Simulation summary

Task: estimate the LDA result for InRhCu10 [Cm].
Answer: electronic density of states near the Fermi level (within about 0.4 eV) 0.361 states/eV per atom

Task: estimate the EV93 result for a neutral Mg vacancy (5-fold site) in Mg3BN3 [P4/mmm] (56-atom cell).
Answer: cell spin magnetic moment 1.996 Bohr magnetons and largest local spin magnetic moment μ_spin 0.297 Bohr magnetons

Q: What does LDA give for a (100)-oriented film of FeIr₂Pt (about 8 Å thick, with Co for the outermost Fe)?
A: The magnetic moment is 0.67 μ_B/atom.

Task: estimate the r2SCAN+SOC result for a Pd-on-Au substitution (PdAu) (next to 2 Au and 8 Cu) in Au₅Cu₄Al [No. 123] (1 in 20).
Answer: electronic density of states near the Fermi level (within about 0.4 eV) 0.286 states/eV per atom

Q: What does MVS give for Cs₃CdH₅ [No. 140]?
A: The calculated widest band gap in the vicinity of the Fermi level is 3.376 eV and the calculated energy gap between occupied and unoccupied states is 3.376 eV.

Task: estimate the HSE06 result for Fe₅PtPd₄ [No. 123].
Answer: electronic density of states near the Fermi level (within about 0.2 eV) 0.418 states/eV per atom, near-EF spin polarization -53.98 % and largest local spin magnetic moment μ_spin 3.479 Bohr magnetons

Task: estimate the OFR2 result for Mo substituting for Zr (site 3 of 3) in HfZr3C2N2 [Pmm2] (1 in 12) (remark: doubtful: it includes the strain energy of another functional's geometry).
Answer: ΔE_sub 2.50 eV

Q: What does GGA-PBEsol give for the (100) face of LaAg₃Al [No. 107] (4.3 Å film)?
A: The work function φ is 3.82 eV.

Task: estimate the r²SCAN result for In₂Te [No. 164].
Answer: mean atomic volume 31.3 Å^3/atom

Task: estimate the BEEF-vdW result for Cl substituting for Te in Ti5Te4 [I4/m] (1 in 12) (remark: doubtful: it includes the strain energy of another functional's geometry).
Answer: ΔE_sub 0.17 eV

Task: estimate the r2SCAN+SOC result for the (001) face of DyVO₄ [No. 88] (5.6 Å film).
Answer: magnetic moment 0.83 μ_B/atom

Q: What does PET-OMat-S (machine-learned potential) give for the (112̄0) face of Ba₃As [No. 166] (4.6 Å film)?
A: The surface energy σ is 0.32 J/m².